bare wurtzite ZnO(10-10), surface O atom (bonded to 3 Zn, and to Al of the adsorbate; 0.2 Å below the adsorbate-free surface's top heavy atom) beside the adsorbed product of the step AlMe2* → AlMe* + Me* (earlier: AlMe3 monomer dissociates at its bond to Me), coverage 0.75 per nm²
functional: r2SCAN+rVV10
remark: the product may have lower forms
minimum O–Zn bond length: 1.95 angstrom
longest O–Zn bond: 2.18 angstrom
O–Al bond length to the adsorbate: 1.78 angstrom